DFT results

At the Boltzmann equation in PET-OMat, on a structure that the potential relaxed and DFT didn't level, alpha-MnMoO4 in C2/m (temperature: 300) shows a mean relative phonon linewidth at room temperature (BTE, machine-learning potential) of 6.86 %, a wave-like tunneling fraction of κL at room temperature from the Boltzmann transport equation with a machine learning potential of 33.46 %, a Γ_4ph/Γ_total of heat-carrying modes (300 K, BTE, ML potential) of 24.0 % and a phonon mean free path at which the normalized cumulative κL reaches 0.5 (BTE with an MLFF, T = 300 K) of 9.0 nm.
At the Boltzmann equation in PET-MAD, on a structure that the potential relaxed and DFT didn't level, In5RbS6 in P2_1/m, monoclinic (temperature: 300) shows a mean relative phonon linewidth at room temperature (BTE, machine-learning potential) of 10.30 %.
At the Boltzmann equation in PET-MAD, on a structure that the potential relaxed and DFT didn't level, CdI2-type GeI2 (temperature: 300) shows a mean relative phonon linewidth at room temperature (BTE, machine-learning potential) of 21.30 %.
According to Boltzmann equation in PET-OMat, on a structure that the potential relaxed and DFT didn't, Gd3ScO6 in R-3 (temperature: 300) has a mean relative phonon linewidth at room temperature (BTE, machine-learning potential) of 2.12 %, a wave-like tunneling fraction of κL at room temperature from the Boltzmann transport equation with a machine learning potential of 5.75 %, a Γ_4ph/Γ_total of heat-carrying modes (300 K, BTE, ML potential) of 2.7 % and a phonon mean free path at which the normalized cumulative κL reaches 0.5 (BTE with an MLFF, T = 300 K) of 82.3 nm.
At the Boltzmann equation in PET-MAD, on a structure that the potential relaxed and DFT didn't level, Ta4Ba3O12 in Im-3m, cubic (temperature: 300) shows a mean relative phonon linewidth at room temperature (BTE, machine-learning potential) of 1.07 %, a wave-like tunneling fraction of κL at room temperature from the Boltzmann transport equation with a machine learning potential of 6.21 %, a Γ_4ph/Γ_total of heat-carrying modes (300 K, BTE, ML potential) of 6.0 % and a phonon mean free path at which the normalized cumulative κL reaches 0.5 (BTE with an MLFF, T = 300 K) of 36.8 nm.
According to Boltzmann equation in PET-OMat, on a structure that the potential relaxed and DFT didn't, GeMoO4 in I4_1md, tetragonal (temperature: 300) has a mean relative phonon linewidth at room temperature (BTE, machine-learning potential) of 1.31 %, a wave-like tunneling fraction of κL at room temperature from the Boltzmann transport equation with a machine learning potential of 3.49 %, a Γ_4ph/Γ_total of heat-carrying modes (300 K, BTE, ML potential) of 3.6 % and a phonon mean free path at which the normalized cumulative κL reaches 0.5 (BTE with an MLFF, T = 300 K) of 41.7 nm.